{"formula": "O vacancy defect near the interface of an amorphous SiO₂ film with a β-Ga₂O₃(2̄01) substrate", "case": "1.5 Å into the amorphous SiO2 from interface 1, total charge +1, reaction: among the atoms of Si-H-Si, a step that breaks Ga-O, O-Si and Si-H and forms Ga-O, Ga-O and O-H", "xc": "HISS", "remark": "one path at one site in one model; may include a change elsewhere in the stack; not checked against measurements", "reaction energy (final less initial state) [eV]": 1.66}
{"formula": "three-coordinated Si bonded to one Ge, one O and one Si near the interface of HfO₂/SiO₂ on Si₀.₇₅Ge₀.₂₅(001) biaxially strained to Si", "case": "0.6 Å into the Si0.75Ge0.25 from interface 1, the upper (001) face of Si0.75Ge0.25 against SiO2, total charge 0, reaction: Si-H + H2S → Si-SH + H2", "xc": "HSE", "remark": "one path at one site in one model; the molecule starts bonded to another atom; an end point may not be fully relaxed; the reactants have a lower arrangement; the products have a lower arrangement; not checked against measurements", "reaction energy (final less initial state) [eV]": 1.18}
{"formula": "near-interface V_N, Si₃N₄ on the polar faces of Al₀.₂₅Ga₀.₇₅N", "case": "3.3 Å into the Al0.25Ga0.75N from interface 2, the N face, (000-1), of Al0.25Ga0.75N against Si3N4, total charge +2, reaction: H in the N vacancy → the vacancy + H on a nearby anion", "xc": "HSE", "remark": "one path at one site in one model; not checked against measurements", "reaction energy (final less initial state) [eV]": -0.58}
{"formula": "a Ga dangling bond (backed by two Sb and one O) near the interface of Al2O3 on Ga-terminated GaSb(001)", "case": "0.2 Å into the GaSb from interface 1, the upper cation-terminated (001) face of GaSb against Al2O3, total charge 0, reaction: Ga• + H2O → Ga-OH + H", "xc": "r²SCAN+rVV10", "remark": "one path at one site in one model; the released atom ends up bonded, not free; the reactants have a lower arrangement; the products have a lower arrangement; not checked against measurements", "reaction energy (final less initial state) [eV]": -0.41}
{"formula": "a regular C-C bond near the interface of SiO2 on the polar faces of 4H-SiC (model 4)", "case": "1.1 Å into the 4H-SiC from interface 1, the Si face, (0001), of 4H-SiC against SiO2, total charge 0, reaction: C-C + H2S → C-SH + H-C", "xc": "r²SCAN+rVV10", "remark": "one path at one site in one model; an end point may not be fully relaxed; the path dips below its end; not checked against measurements", "reaction energy (final less initial state) [eV]": 1.48}
{"formula": "an O vacancy near the interface of SiO2 on Si(001)", "case": "5.9 Å into the amorphous SiO2 from interface 1, total charge 0, reaction: Si-Si + a free H atom → Si• + H-Si, or a bridge of H", "xc": "r²SCAN+rVV10", "remark": "one path at one site in one model; not checked against measurements", "reaction energy (final less initial state) [eV]": -0.83}
{"formula": "oxygen vacancy (V_O) in the vicinity of the Al₂O₃/Al₀.₂₅Ga₀.₇₅N(0001) interface", "case": "1.7 Å into the amorphous Al2O3 from interface 2, the N face, (000-1), of Al0.25Ga0.75N against Al2O3, total charge +1, reaction: H in the O vacancy → the vacancy + H on a nearby anion", "xc": "r²SCAN", "remark": "one path at one site in one model; the products have a lower arrangement; not checked against measurements", "reaction energy (final less initial state) [eV]": 2.61}
{"formula": "oxygen vacancy (V_O) close to the interface between amorphous ZrO₂ and amorphous Al₂O₃", "case": "5.4 Å into the amorphous ZrO2 from interface 1, total charge 0, reaction: the O vacancy + H2 → 2 H on its cations", "xc": "RPBE", "remark": "one path at one site in one model; the start was held apart, and is no minimum; the H2 is bound to the site; not checked against measurements", "reaction energy (final less initial state) [eV]": -1.43}